Calculated properties

| compound | system | theory | remark | adsorption energy (negative if bound) [eV] |
|---|---|---|---|---|
| HfCp(NMe2)3 adsorbed on α-cristobalite SiO2(101) with 2.4 OSiMe3 and 2.4 OH per nm² | molecular adsorbate, areal density 0.61 nm⁻² | rev-vdW-DF2//r2SCAN+rVV10 | not checked against measurements; distant slab atoms move, so it may depend on the cell's size; one of several forms of this termination | -0.65 |